When NaAgZnCdIn₂S₆ (space group Pm, #6) is calculated with LDA (remark: doubtful: it includes the strain energy of another functional's geometry), the ΔH_mix relative to NaAgCd₂In₂S₆ (Pm) and NaAgZn₂In₂S₆ (Pm) is 1.367 meV/atom.